Calculated properties

* bilayer of Al2Si2O5(OH)4: r2SCAN+rVV10 work of separation 0.283 J/m², shear stiffness 15.5 GPa/nm, gap between the layers' outermost nuclei 1.859 Å
* HfZrCo2 (space group P4/mmm): r2SCAN + SOC orbital moments (spins along c, Hf) -0.020 μB, orbital moments (spins along a, Hf) -0.013 μB, orbital moments (spins along a, Zr) -0.014 μB, orbital moments (spins along a, Co) 0.060 μB
* CrHgF6 (space group P-1): r2SCAN+U net magnetic moment 0.25 μB/atom
* SrZr(PO4)2 (space group P-1), interstitial Sr: r2SCAN with HSE06 band edges (remark: further charges may be stable) transition level above valence band (+1/0) 5.22 eV, transition level below conduction band (+1/0) 0.87 eV
* CrTaP (space group Pnma): r2SCAN + SOC orbital moments (spins along b, Cr) 0.038 μB, orbital moments (spins along a, Cr) 0.035 μB
* BaPdP2O8 (space group C2/m): DFT (r2SCAN) rms displacement along one axis at 298 K (Ba) 0.106 Å, rms displacement along one axis at 298 K (Pd) 0.062 Å, rms displacement along one axis at 298 K (P) 0.068 Å, rms displacement along one axis at 298 K (O) 0.098 Å
* ZrCrAgS4 (space group Imma): r2SCAN + SOC orbital moments (spins along a, Cr) -0.018 μB, orbital moments (spins along c, Cr) -0.019 μB
* Fe2Sr3N4 (space group Pnna): DFT (r2SCAN) magnon bandwidth 243 meV, fastest magnon speed 75 km/s
* Ba3(BO3)As (space group P63/mmc), La on Ba's site, site 2b at 0 0 0.25, in the growth that favours it most: r2SCAN with HSE06 band edges (remark: further charges may be stable) formation energy with Fermi level in mid gap 0.21 eV
* Au2RhSr8 (space group C2/m): DFT (r2SCAN) field gradient Vzz (Au) -12.0 ×10²¹ V/m², field gradient's asymmetry (Au) 0.24, quadrupole coupling size (Au) 158 MHz, highest NQR line (Au) 79.9 MHz
* Ti3FeS6 (space group R-3): hybrid DFT (HSE06) computed band gap 0.10 eV
* Os4EuSb12 (space group Im-3): r2SCAN+U Curie temperature 30 K, mean field temperature 35 K, Curie Weiss temperature 35 K, magnon bandwidth 3.7 meV; vs measured: Curie temperature = 9 K (filled skutterudite), Curie-Weiss temperature = 8 K (filled skutterudite)
* RuRh2MgO6 (space group R3): DFT (r2SCAN) rms displacement at 298 K (O, c) 0.073 Å, rms displacement at 298 K (O, perpendicular to c) 0.066 Å
* KIr2F11 (space group I4/mcm), 193Ir Mössbauer spectrum: DFT (r2SCAN) quadrupole splitting (Ir) 0.26 mm/s, field gradient Vzz (Ir) 1.67 ×10²¹ V/m², field gradient's asymmetry (Ir) 0.25
* Rh4Pt2In2B (space group I4/mmm): DFT (r2SCAN) field gradient Vzz (Pt) -10.8 ×10²¹ V/m², field gradient's asymmetry (Pt) 0.00
* Pt12AuIn3 (space group P4/mmm), 197Au Mössbauer spectrum: DFT (r2SCAN) quadrupole splitting (Au) 0.03 mm/s